First-principles data

Q: What does optB88-vdW//rev-vdW-DF2 give for CH₃CHOH adsorbed on the MeCp-precovered Ir(111) surface (1.9 MeCp/nm²) (supercell area of 1.61 nm²) (remark: the same calculation in rev-vdW-DF2 missed its lab check on clean surfaces)?
A: The energy of formation from CH₄(g), H₂O(g) and H₂(g) is 1.20 eV.